Calculations on AlCl3 adsorbed at the bare (100) facet of TiC (molecular adsorption, coverage 0.82 nm⁻²) with r2SCAN+rVV10 yield a surface distortion energy of 0.20 eV, an adsorbate contribution to the deformation energy of 0.92 eV, an E_int between the deformed adsorbate and surface of -3.69 eV, a nonlocal dispersion component of E_ads of -0.47 eV, a ΔZPVE upon adsorption of 0.03 eV and an ω_max of the adsorbate (harmonic) of 523 cm-1. With r2SCAN+rVV10, we obtain for pyridine adsorbed on bare cubic TaN(100), distorted (molecular adsorption, coverage 0.65 nm⁻²) (remark: the thin slab distorts; the surface is metastable, as it has a lower form) a surface distortion energy of 0.96 eV, an adsorbate contribution to the deformation energy of 1.84 eV, an E_int between the deformed adsorbate and surface of -5.31 eV and a nonlocal dispersion component of E_ads of -0.63 eV. With r2SCAN+rVV10, we obtain for ZrCp(NMe2)3 adsorbed on α-cristobalite SiO2(101) with 4.9 Si-CH3 per nm² (molecular adsorption, coverage 0.61 nm⁻²) a surface distortion energy of 0.04 eV, an adsorbate contribution to the deformation energy of 0.01 eV, an E_int between the deformed adsorbate and surface of -0.66 eV and a nonlocal dispersion component of E_ads of -0.50 eV. Calculations on atomic F adsorbed on bare diamond(100), with symmetric dimers (2×1) (adsorbate loading of 0.99 per nm²) with r2SCAN+rVV10 yield a surface distortion energy of 0.76 eV, an E_int between the deformed adsorbate and surface of -5.42 eV, a nonlocal dispersion component of E_ads of -0.09 eV, a ΔZPVE upon adsorption of 0.08 eV and an ω_max of the adsorbate (harmonic) of 1146 cm-1. With r2SCAN+rVV10, we obtain for GaCl3 on clean W(110) (molecular adsorption, coverage 0.88 nm⁻²) (remark: at best metastable, as a reacted form is lower in r2SCAN+rVV10) a surface distortion energy of 0.18 eV, an adsorbate contribution to the deformation energy of 1.01 eV, an E_int between the deformed adsorbate and surface of -4.18 eV, a nonlocal dispersion component of E_ads of -0.59 eV, a ΔZPVE upon adsorption of 0.00 eV and an ω_max of the adsorbate (harmonic) of 348 cm-1. With r2SCAN+rVV10, we obtain for Ru(acac)3 adsorbed on Ru(0001), with a full layer of H in fcc hollows (molecular adsorption, coverage 0.63 nm⁻²) a surface distortion energy of 0.00 eV, an adsorbate contribution to the deformation energy of 0.03 eV, an E_int between the deformed adsorbate and surface of -0.91 eV and a nonlocal dispersion component of E_ads of -0.72 eV. With r2SCAN+rVV10, we obtain for 3-hexyne adsorbed on bare Cu2O(111) (molecular adsorption, coverage 0.81 nm⁻²) (remark: the surface is metastable, as it has a lower form; a bond of the surface opens) a surface distortion energy of 2.55 eV, an adsorbate contribution to the deformation energy of 3.23 eV, an E_int between the deformed adsorbate and surface of -7.75 eV and a nonlocal dispersion component of E_ads of -0.46 eV. With r2SCAN+rVV10, we obtain for Pt(MeCp)Me3 adsorbed on a free monolayer of MoS2, with one top S in 16 missing (molecular adsorption, coverage 0.72 nm⁻²) (remark: a bond of the surface opens) a surface distortion energy of 0.00 eV, an adsorbate contribution to the deformation energy of 0.03 eV, an E_int between the deformed adsorbate and surface of -0.66 eV and a nonlocal dispersion component of E_ads of -0.52 eV. Calculations on Ru(acac)3 adsorbed on hydroxylated monoclinic HfO2(-111), with 2.3 terminal OH and 2.3 bridging OH per nm² (molecular adsorption, coverage 0.57 nm⁻²) with r2SCAN+rVV10 (remark: partly dissociated, with a bond stretched by over 18%) yield a surface distortion energy of 1.34 eV, an adsorbate contribution to the deformation energy of 2.74 eV, an E_int between the deformed adsorbate and surface of -6.36 eV and a nonlocal dispersion component of E_ads of -1.18 eV. Calculations on TiCl4 on the fluorinated (001) surface of monoclinic ZrO2 carrying 7.5 bridging F atoms per nm² (molecular adsorption, coverage 0.93 nm⁻²) with r2SCAN+rVV10 yield a surface distortion energy of 0.88 eV, an adsorbate contribution to the deformation energy of 1.57 eV, an E_int between the deformed adsorbate and surface of -4.41 eV, a nonlocal dispersion component of E_ads of -0.53 eV, a ΔZPVE upon adsorption of 0.03 eV and an ω_max of the adsorbate (harmonic) of 651 cm-1. With r2SCAN+rVV10, we obtain for 1,3-dimethylimidazol-2-ylidene adsorbed on bare Cu(111) (molecular adsorption, coverage 1.14 nm⁻²) a surface distortion energy of 0.24 eV, an adsorbate contribution to the deformation energy of 0.13 eV, an E_int between the deformed adsorbate and surface of -2.14 eV and a nonlocal dispersion component of E_ads of -0.49 eV. Calculations on atomic O adsorbed on Si0.5Ge0.5(100)-(2×1), with one Cl on each dimer atom (adsorbate loading of 0.82 per nm²) with r2SCAN+rVV10 (remark: one random arrangement of the alloy; a bond of the surface opens) yield a surface distortion energy of 1.15 eV, an E_int between the deformed adsorbate and surface of -7.70 eV, a nonlocal dispersion component of E_ads of -0.07 eV, a ΔZPVE upon adsorption of 0.09 eV and an ω_max of the adsorbate (harmonic) of 1012 cm-1. With r2SCAN+rVV10, we obtain for SiH3(NMe2) adsorbed on β-Si3N4(0001) with 6.0 OH and 6.0 NH per nm² (molecular adsorption, coverage 0.67 nm⁻²) (remark: the surface is metastable, as it has a lower form) a surface distortion energy of 0.22 eV, an adsorbate contribution to the deformation energy of 0.04 eV, an E_int between the deformed adsorbate and surface of -0.94 eV and a nonlocal dispersion component of E_ads of -0.25 eV. With r2SCAN+rVV10, we obtain for H2O adsorbed on a bare amorphous Al2O3 slab (molecular adsorption, coverage 0.90 nm⁻²) (remark: one small patch, and a learned potential made the glass; at best metastable, as a reacted form is lower in r2SCAN+rVV10) a surface distortion energy of 0.41 eV, an adsorbate contribution to the deformation energy of 0.03 eV, an E_int between the deformed adsorbate and surface of -1.78 eV, a nonlocal dispersion component of E_ads of -0.15 eV, a ΔZPVE upon adsorption of 0.13 eV and an ω_max of the adsorbate (harmonic) of 3657 cm-1. Calculations on phenol adsorbed on bare anatase TiO2(101) (coverage 0.86 per nm², intact) with r2SCAN+rVV10 yield a surface distortion energy of 0.24 eV, an adsorbate contribution to the deformation energy of 0.03 eV, an E_int between the deformed adsorbate and surface of -1.44 eV and a nonlocal dispersion component of E_ads of -0.41 eV. Calculations on HF adsorbate on a fluorinated wz-ZnO(0001) slab with 5.6 bridging F per nm² (molecular adsorption, coverage 0.92 nm⁻²) with r2SCAN+rVV10 (remark: the slab has an unscreened polarization field; a bond of the surface opens) yield a surface distortion energy of 0.52 eV, an adsorbate contribution to the deformation energy of 0.44 eV, an E_int between the deformed adsorbate and surface of -1.97 eV, a nonlocal dispersion component of E_ads of -0.09 eV, a ΔZPVE upon adsorption of 0.05 eV and an ω_max of the adsorbate (harmonic) of 1842 cm-1. Calculations on SiCl4 on clean Nb(110) (molecular adsorption, coverage 0.81 nm⁻²) with r2SCAN+rVV10 (remark: at best metastable, as a reacted form is lower in r2SCAN+rVV10) yield a surface distortion energy of 0.09 eV, an adsorbate contribution to the deformation energy of 0.02 eV, an E_int between the deformed adsorbate and surface of -0.67 eV, a nonlocal dispersion component of E_ads of -0.46 eV, a ΔZPVE upon adsorption of 0.00 eV and an ω_max of the adsorbate (harmonic) of 601 cm-1. Calculations on HfCl4 adsorbed on fluorinated MgO(111), with 13.1 bridging F per nm² (coverage 1.09 per nm², intact) with r2SCAN+rVV10 yield a surface distortion energy of 0.00 eV, an adsorbate contribution to the deformation energy of 0.00 eV, an E_int between the deformed adsorbate and surface of -0.38 eV, a nonlocal dispersion component of E_ads of -0.29 eV, a ΔZPVE upon adsorption of 0.01 eV and an ω_max of the adsorbate (harmonic) of 399 cm-1. With r2SCAN+rVV10, we obtain for H2O adsorbed at the bare (100) facet of TaC (molecular adsorption, coverage 0.78 nm⁻²) a surface distortion energy of 0.06 eV, an adsorbate contribution to the deformation energy of 0.00 eV, an E_int between the deformed adsorbate and surface of -0.91 eV, a nonlocal dispersion component of E_ads of -0.14 eV, a ΔZPVE upon adsorption of 0.09 eV and an ω_max of the adsorbate (harmonic) of 3764 cm-1. Calculations on aniline adsorbed on TiN(111), with a full layer of O in the places of the next N, and H on one O in three (molecular adsorption, coverage 1.08 nm⁻²) with r2SCAN+rVV10 (remark: an idealized termination) yield a surface distortion energy of 0.07 eV, an adsorbate contribution to the deformation energy of 0.02 eV, an E_int between the deformed adsorbate and surface of -1.00 eV and a nonlocal dispersion component of E_ads of -0.42 eV. With r2SCAN+rVV10, we obtain for AlCl3/m-WO3(001) (clean surface) (molecular adsorption, coverage 0.92 nm⁻²) a surface distortion energy of 0.73 eV, an adsorbate contribution to the deformation energy of 0.66 eV, an E_int between the deformed adsorbate and surface of -3.51 eV, a nonlocal dispersion component of E_ads of -0.45 eV, a ΔZPVE upon adsorption of 0.04 eV and an ω_max of the adsorbate (harmonic) of 587 cm-1. Calculations on Pt(MeCp)Me3 adsorbed on Si(100)-(2×1), with one Cl on each dimer atom (molecular adsorption, coverage 0.85 nm⁻²) with r2SCAN+rVV10 yield a surface distortion energy of 0.00 eV, an adsorbate contribution to the deformation energy of 0.01 eV, an E_int between the deformed adsorbate and surface of -0.51 eV and a nonlocal dispersion component of E_ads of -0.39 eV. With r2SCAN+rVV10, we obtain for HfBr4 on amorphous Si2N2O with NH2, OH and NH surface densities of 1.7, 3.4 and 3.4 nm⁻² (molecular adsorption, coverage 0.85 nm⁻²) (remark: one small patch, and a learned potential made the glass; the surface is metastable, as it has a lower form) a surface distortion energy of 0.87 eV, an adsorbate contribution to the deformation energy of 1.05 eV, an E_int between the deformed adsorbate and surface of -3.65 eV, a nonlocal dispersion component of E_ads of -0.50 eV, a ΔZPVE upon adsorption of 0.02 eV and an ω_max of the adsorbate (harmonic) of 240 cm-1. Calculations on CF4 on Mo(110) bearing a (2×1) half layer of O at threefold sites (molecular adsorption, coverage 0.89 nm⁻²) with r2SCAN+rVV10 yield a surface distortion energy of 0.00 eV, an adsorbate contribution to the deformation energy of 0.00 eV, an E_int between the deformed adsorbate and surface of -0.27 eV, a nonlocal dispersion component of E_ads of -0.20 eV, a ΔZPVE upon adsorption of 0.01 eV and an ω_max of the adsorbate (harmonic) of 1253 cm-1.